Calculated properties

- CaP₂O₄H₄ in C2/c, neutral vacant phosphorus site, calculated in a cell of 44 atoms: HISS computed occupied-unoccupied gap 3.570 eV, net μ_spin per cell 1 Bohr magnetons, maximum spin magnetic moment on a single atom 0.131 Bohr magnetons
- antifluorite Li₂O, iron atom occupying a lithium lattice site, 1/32 substitution: HSE06 computed occupied-unoccupied gap 2.551 eV, net μ_spin per cell 3 Bohr magnetons, maximum spin magnetic moment on a single atom 2.529 Bohr magnetons
- LiH₂N, nickel atom occupying a lithium lattice site in a sheet, doped with 8.33% nickel: r2SCAN computed occupied-unoccupied gap 1.065 eV
- hafnium tungsten iridium oxide (Hf₂WIrO₈) in Cmmm, neutral vacant hafnium site, calculated in a cell of 24 atoms: TPSSh computed occupied-unoccupied gap 0.615 eV, net μ_spin per cell 2 Bohr magnetons, maximum spin magnetic moment on a single atom 1.050 Bohr magnetons